- monoclinic SnBeS2 (space group Cm, no. 8), two-dimensional (2D) nanosheet, 2 layers: r2SCAN+D3(BJ) (remark: doubtful) E_vac − E_CBM 4.40 eV